r2SCAN+rVV10 with HSE06 band edges run on CsTbZnSe3 (Cmcm), Li on Zn's site (remark: further charges may be stable; 4f levels left out) finished: transition level above valence band (0/-1) = 0.30 eV, transition level below conduction band (0/-1) = 2.68 eV
RPA+ on HSE06's orbitals run on carborundum, B interstitial migration, 3C, singly positive (remark: The lowest form's or the saddle's largest moves, in the smaller cell and then in HSE06, add up to over 0.8 Å, so HSE06's value is less sure; this method missed its lab check) finished: migration barrier (in all three dimensions) = 1.03 eV